Computed values

Crystal; Symmetry; Functional; Result
AlNb2Rh5; Pbam; DFT-r2SCAN; formation energy -0.72 eV/atom
ScNiZn11; C2/m; DFT-r2SCAN; "λ_dip (reflectance) 540 nm; R_min at the reflectivity dip 55 %"